Calculated properties

crystal & system & theory & remark & segregation energy at the most stable site, relative to a substitutional site in bulk Cu (negative = favorable segregation) [eV] \\
\hline
P in the fcc-Cu Σ9(111)/(-1-15)[1-10] asymmetric tilt GB & solute concentration at the boundary of 1 atom/1.00 nm² & RPBE & the same calculation in r2SCAN missed its lab check & -0.44 \\